Q: What does GGA-PBEsol give for ordered CoNiGe₀.₅Si₀.₅ in P4mm?
A: The minimum optical phonon frequency ω_min at the Γ point (imaginary modes negative) is 111.2 cm⁻¹.

Q: What does GGA-PBEsol give for Ta7Ru in I4/mmm?
A: The minimum optical phonon frequency ω_min at the Γ point (imaginary modes negative) is 109.7 cm⁻¹.

Task: estimate the MACE-MPA-0 (machine-learned potential) result for Sr₂CoN₂O₈ in C2/m.
Answer: minimum optical phonon frequency ω_min at the Γ point (imaginary modes negative) 45.25 cm⁻¹

Task: estimate the PET-OMat-S (machine-learned potential) result for MgCr₃VTe₈ in R3m.
Answer: minimum optical phonon frequency ω_min at the Γ point (imaginary modes negative) 54.37 cm⁻¹

Q: What does MACE-MPA-0 (machine-learned potential) give for Ba2NiAl in R3m?
A: The minimum optical phonon frequency ω_min at the Γ point (imaginary modes negative) is 48.83 cm⁻¹.

Q: What does PET-OMat-S (machine-learned potential) give for Sr3Al in P4/mmm?
A: The minimum optical phonon frequency ω_min at the Γ point (imaginary modes negative) is 51.72 cm⁻¹.

Q: What does GGA-PBEsol give for CrFeH in Pmma?
A: The minimum optical phonon frequency ω_min at the Γ point (imaginary modes negative) is 182.8 cm⁻¹.

Task: estimate the PET-MAD-S 1.6+D3(BJ) (machine-learned potential) result for C₅₂H₄₆O₄ in P-1 (at 2 GPa).
Answer: minimum optical phonon frequency ω_min at the Γ point (imaginary modes negative) 39.93 cm⁻¹

Task: estimate the SevenNet-l3i5 (machine-learned potential) result for ordered Hf₀.₅Zr₀.₅CoPtZn in P-4m2.
Answer: minimum optical phonon frequency ω_min at the Γ point (imaginary modes negative) 26.88 cm⁻¹

Task: estimate the rev-vdW-DF2 result for CoAsO₄ in Pnc2.
Answer: minimum optical phonon frequency ω_min at the Γ point (imaginary modes negative) 208.2 cm⁻¹

Q: What does GGA-PBEsol give for RuSn₈ in P-62m?
A: The minimum optical phonon frequency ω_min at the Γ point (imaginary modes negative) is 36.82 cm⁻¹.

Q: What does HSE06+D3 give for COTe in R3m (remark: doubtful: the differences between the cells may be largely numerical noise or rounding)?
A: The minimum optical phonon frequency ω_min at the Γ point (imaginary modes negative) is 71.10 cm⁻¹.

Q: What does r²SCAN give for Fe₂RhCo₂NiGa₂ in P-4m2?
A: The minimum optical phonon frequency ω_min at the Γ point (imaginary modes negative) is 116.4 cm⁻¹.